DFT results

Zn3As2O8 [P-1]; r2SCAN+D3(BJ); ΔEf -1.53 eV atom⁻¹
NbV2(10-10) [P63/mmc], 4.4 Å slab; HSE12s; theoretical bandgap 0.00 eV
CaAl2SiO6 [Cc], Ni replacing Al (6-fold site), site fraction 1/8; GGA-PBEsol; net spin magnetic moment per cell 1 μ_B; largest atomic spin magnetic moment 0.776 μ_B
Sr2Zr3O8 [C2/m]; LDA; theoretical bandgap 3.74 eV
Sn6SiO8 [F-43m], Mn replacing Sn, Mn doping level: 8.33%; PBEsol+DMFT; largest screened d-shell local moment in the paramagnetic phase 4.841 μ_B; maximum equal-time d-shell moment 4.857 μ_B
BaRhAl6 [P4/mmm], neutral Ba vacancy, calculated in a cell of 32 atoms; r²SCAN; electronic DOS in a window of about ±0.4 eV centered on the Fermi energy 0.402 states/eV per atom
Hf3S5Te [P31m], neutral Hf vacancy, 54-atom cell; optB86b-vdW (remark: doubtful: the moment doesn't fit the electron count, so bands are partly filled on this k-mesh); net spin magnetic moment per cell 1.187 μ_B; largest atomic spin magnetic moment 0.432 μ_B
Ta2WMo2 [Fmm2], (010) surface, 4.6 Å film; HSE06 (remark: doubtful: it includes the strain energy of another functional's geometry); γ_surf 3.02 J m-2